metathesis reaction Co(CH2CHCH2)(CO)3 + Al(CH3)2Cl → CoCl(CO)3 + Al(CH2CHCH2)(CH3)2 in the gas phase by ωB97X-D3(BJ) -> singlet TS entropy with respect to the isolated reactants (step 1 of 2, 298 K, 1 bar) -179.9 J/(mol K), zero-point correction to the barrier measured from the separated reactants for step 1 of 2 on the singlet pathway 0.5 kJ mol⁻¹
metathesis reaction Rh(CH2CHCH2)3 + Al(C2H5)3 → Rh(CH2CHCH2)2(C2H5) + Al(CH2CHCH2)(C2H5)2 in the gas phase by ωB97X-D3(BJ) -> singlet TS entropy with respect to the isolated reactants (step 1 of 2, 298 K, 1 bar) -207.3 J/(mol K), zero-point correction to the barrier measured from the separated reactants for step 1 of 2 on the singlet pathway 2.0 kJ mol⁻¹